At the r2SCAN level, an In atom (bonded to 5 O; 3.81 Å from the defect) at interstitial H (charge -1; as H on metal; nearest metals In at 1.9 Å, In at 2.0 Å, In at 3.6 Å, In at 3.7 Å and In at 3.7 Å) in low-density amorphous structure of InGaZnO4 at 5.53 grams per cubic centimetre (remark: not checked against measurements; a learned potential made the glass; usually not the lowest form at this charge; without the cell's charged background, about 0.2 eV higher per unit of positive charge; with the core hole its sign may differ) shows an initial-state In 1s core-level binding energy shift relative to the In average in the defect-free film of 0.07 eV and a ΔEB(In 1s, initial state) with respect to the same site in the defect-free cell of -0.06 eV.